Calculated properties

- aqueous equilibrium [Co(H2O)6]³⁺ + C2H4O7P2⁴⁻ ⇌ [Co(C2H4O7P2)(H2O)3]⁻ + 3 H2O, ligand, in any protonation state: 1-hydroxyethane-1,1-diphosphonate: PBE0-D3(BJ)/SMD//B3LYP-D4 with no outer waters (remark: the same calculation in ωB97M-V/SMD missed its lab check; the method's mean absolute error on like measurements is 8.8 log units; a ligand is largely a radical, so the oxidation state is only formal) log₁₀ K_bind (25 °C) 67.6